We ran HSE06 hybrid DFT on EuSrTi2O6 in I-42m (6 GPa) and found that its largest atomic spin magnetic moment is 6.612 μ_B.
When KTmO2 in R-3m is calculated with PBEsol+U+SOC, the largest atomic spin magnetic moment is 1.775 μ_B and the maximum absolute site-resolved orbital moment m_orb is 2.878 μ_B.
When InMgTiCl6 in P312 is calculated with vdW-DF-C09, the largest atomic spin magnetic moment is 0.895 μ_B.
We ran r2SCAN meta-GGA on RbNaMoF6 in P312 and found that its largest atomic spin magnetic moment is 1.296 μ_B.